Computed values

Formula & Space group & Case & Method & Remark & Mean electron effective mass [electron masses] \\
\hline
CaLiH$_3$ & Pm$\bar{3}$m & - & PBEsol & - & 0.46 \\
Na2MgSeS & I212121 & - & PBEsol+D3(BJ) & - & 0.26 \\
CdAgAsS$_3$ & Cc & - & r2SCAN & - & 0.44 \\
GeSb$_2$Se$_4$ & R3m & - & rev-vdW-DF2 & doubtful: the gap is so narrow that the bands may be inverted & 0.15 \\
CdZn3Se2Te2 & Cmm2 & - & PBE+D3 & - & 0.08 \\
CdZn5Te3Se3 & Cm & - & PBE & - & 0.10 \\
Al4SnSiO10 & Amm2 & - & PBEsol & - & 0.53 \\
MoWS$_2$Se$_2$ & Pm & atomically thin sheet, thickness of 2 layers & LDA & - & 0.46 \\
CoIn$_2$Li$_3$O$_6$ & C2/m & - & r2SCAN & doubtful & 2.09 \\
matlockite-type SrFI & - & atomically thin sheet, thickness of 2 layers & LDA & - & 0.30 \\
Be2ZnCdO4 & Pm & - & LDA & - & 0.33 \\
MoSeTe & P6$_3$mc & - & WC & - & 0.48 \\